Compound & Space group & Case & Theory & Remark & Hole mass m_h along the lowest-mass direction with the HSE06 hybrid functional [m_0] & m_h* in the heaviest direction (HSE06) [m_0] & Assured valence-band density of states effective mass at the HSE06 level [m_0] & N_v*K* for holes (HSE06) & Assured hole complexity factor calculated with the HSE06 hybrid functional & Minimum same-k energy spacing between the topmost valence band and the next near the valence band maximum in HSE06 [eV] \\
\hline
AgCdInS3 & I-42d & carriers: holes & HSE06 hybrid DFT & - & 0.71 & 1.07 & 0.95 & 1.1 & 1.1 & 0.06 \\
Sr4Ca3Co4SnP8O32 & No. 1 & carriers: holes & HSE06 hybrid DFT & without spin-orbit coupling & 14.94 & 45.79 & 6.24 & 0.3 & 0.3 & 0.71 \\
HgCuAgGeS4 & No. 82 & carriers: holes & HSE06 hybrid DFT & - & 0.91 & 0.95 & 1.50 & 2.0 & 2.0 & 0.02 \\
CuMgInTe3 (copper magnesium indium telluride) & No. 20 & carriers: holes & HSE06 hybrid DFT & - & 0.51 & 0.61 & 0.70 & 1.5 & 1.5 & 0.02 \\
Cu2CdSnTe4 (copper cadmium tin telluride) & No. 121 & carriers: holes & HSE06 hybrid DFT & - & 0.41 & 0.46 & 0.51 & 1.2 & 1.2 & 0.02 \\
AgCdAlTe3 (silver cadmium aluminum telluride) & No. 20 & carriers: holes & HSE06 hybrid DFT & - & 0.50 & 0.69 & 0.54 & 0.9 & 0.9 & 0.04 \\
ScInO3 (scandium indium oxide) & No. 148 & carriers: holes & HSE06 hybrid DFT & - & 2.22 & 2.34 & 6.92 & 8.0 & 7.0 & 0.01 \\
CdBeS2 (cadmium beryllium sulfide) & No. 33 & carriers: holes & HSE06 hybrid DFT & - & 0.68 & 1.68 & 1.08 & 1.1 & 1.1 & 0.03 \\
Ga2MgSiN4 & No. 31 & carriers: holes & HSE06 hybrid DFT & - & 0.89 & 1.66 & 1.09 & 1.1 & 1.0 & 0.05 \\
GaCdSbSe & No. 160 & carriers: holes & HSE06 hybrid DFT & - & 0.12 & 1.80 & 0.25 & 1.7 & 1.7 & 0.28 \\
BaAs2P & C2/m & carriers: holes & HSE06 hybrid DFT & - & 0.28 & 3.02 & 1.05 & 2.6 & 2.6 & 0.62 \\
CdGaSbTe & Pmn21 & carriers: holes & HSE06 hybrid DFT & - & 0.15 & 0.75 & 0.30 & 1.1 & 1.1 & 0.06 \\
Cu3PS4 & No. 31 & carriers: holes & HSE06 hybrid DFT & - & 0.66 & 1.42 & 0.83 & 1.7 & 1.0 & 0.02 \\
Cu2ZnSnTe2Se2 & C2 & carriers: holes & HSE06 hybrid DFT & - & 0.19 & 0.77 & 0.34 & 0.9 & 0.9 & 0.08 \\
Ga2AgAsSe2 & No. 9 & carriers: holes & HSE06 hybrid DFT & - & 0.24 & 4.11 & 0.69 & 1.5 & 1.5 & 0.06 \\
BeCu2SiTe4 & No. 82 & carriers: holes & HSE06 hybrid DFT & - & 0.34 & 0.41 & 0.37 & 0.9 & 0.9 & 0.03 \\